Calculated properties

| Formula | Case | Method | Remark | Mean Mo 3d XPS binding-energy shift (initial-state approximation, referenced to the mean line position inside the electrode) [eV] | Lowest Mo 3d binding energy shift without final-state screening, with zero at the mean line in the electrode interior [eV] | Upper end of the range of initial-state Mo 3d XPS shifts relative to the mean line within the electrode [eV] |
|---|---|---|---|---|---|---|
| Mo(110)/amorphous Al2O3/Mo(110) stack | model's 3 Mo atoms bonded to eight Mo, one Al and one O in the electrode in a stack | PBEsol on r²SCAN geometries | atoms' shifts narrowly missed their lab check; one small model of the interface; the stack has a lower, rebuilt form | 0.00 | -0.06 | 0.08 |
| Mo(110)–monoclinic HfO2(010)–Mo(110) junction with O added at an areal density of 5.6 nm⁻² | model's 8 Mo atoms bonded to eight Mo and two O in the electrode in a stack | PBEsol on r²SCAN geometries | atoms' shifts narrowly missed their lab check; one small model of the interface | 0.21 | 0.03 | 0.40 |